compound	space group	case	method	result	measured
Zn3CO	R32	-	rev-vdW-DF2	length of lattice vector a 5.472 angstrom; c lattice constant 16.26 angstrom; mass density 5.298 g/cm³; average nearest-neighbor distance 1.952 angstrom	-
Cu3Ge	P-6m2	+0.75% biaxial strain in the (0001) plane	DFT (PBEsol)	length of lattice vector a 2.711 angstrom; c lattice constant 8.146 angstrom; mass density 8.431 g/cm³; average nearest-neighbor distance 2.545 angstrom; minimum first-shell distance around Cu 2.521 angstrom; distance from Cu to its farthest first-shell neighbor 2.711 angstrom	-
Al$_2$C$_4$W$_3$Zr$_3$	P3m1	-	DFT (PBEsol)	length of lattice vector a 3.126 angstrom; c lattice constant 19.10 angstrom; mass density 9.525 g/cm³; average nearest-neighbor distance 2.279 angstrom	-
Ba$_2$O$_9$SrTi$_3$	P3m1	-	DFT (PBE)	length of lattice vector a 5.693 angstrom; c lattice constant 7.013 angstrom; mass density 5.483 g/cm³; average nearest-neighbor distance 2.056 angstrom; minimum first-shell distance around Ti 1.875 angstrom; distance from Ti to its farthest first-shell neighbor 1.888 angstrom	-
brucite (H$_2$MgO$_2$)	-	-	PBE+D3(BJ)	length of lattice vector a 3.149 angstrom; c lattice constant 4.590 angstrom; mass density 2.457 g/cm³; average nearest-neighbor distance 1.196 angstrom; minimum first-shell distance around Mg 2.095 angstrom; distance from Mg to its farthest first-shell neighbor 2.095 angstrom	a = 3.142 Å (brucite type), density 2.4 g/cm³ (brucite, synthetic)
CrGeMn$_3$O$_7$	P6$_3$	-	PBE+U	length of lattice vector a 8.093 angstrom; c lattice constant 5.055 angstrom	-
Ga$_4$SSe$_2$Te	R3m	under biaxial strain of +1.2% in the (0001) plane	PBE+D3(BJ)	length of lattice vector a 3.859 angstrom; c lattice constant 47.24 angstrom; mass density 4.878 g/cm³; average nearest-neighbor distance 2.477 angstrom; minimum first-shell distance around Ga 2.427 angstrom; distance from Ga to its farthest first-shell neighbor 2.618 angstrom	-
Ba2BiTaO6	P4/mmm	-	DFT (PBE)	length of lattice vector a 4.321 angstrom; c lattice constant 8.697 angstrom; mass density 7.779 g/cm³; average nearest-neighbor distance 2.271 angstrom; minimum first-shell distance around O 1.936 angstrom; distance from O to its farthest first-shell neighbor 2.160 angstrom	-